DFT results

| formula | system | method | remark | Δ(2γ_int) per solute atom in the Rice-Wang model, solute in the as-cleaved position (negative = embrittling) [eV] |
|---|---|---|---|---|
| Hf solute at the fcc Rh Σ5 (001) twist grain boundary | 1 solute atom per 0.72 nm² | RPBE | only its sign in r2SCAN was checked against measurements | 0.45 |